| crystal | system | method | remark | ¹⁷O C_Q [MHz] |
|---|---|---|---|---|
| amorphous phase of In-Ga-Zn-O with 2:3:1 cation stoichiometry | O atom (bonded to 1 In and 2 Ga; to 2 In and 2 Ga without the defect; 3.11 Å from the defect) at an O vacancy (charge 0; the missing O was bonded to 2 In and 2 Ga; nearest metals Ga at 1.6 Å, In at 1.8 Å, In at 2.5 Å, Ga at 2.8 Å and Zn at 2.9 Å) | HSE06 on r2SCAN geometries | such values missed their lab check; a learned potential made the glass | 5.37 |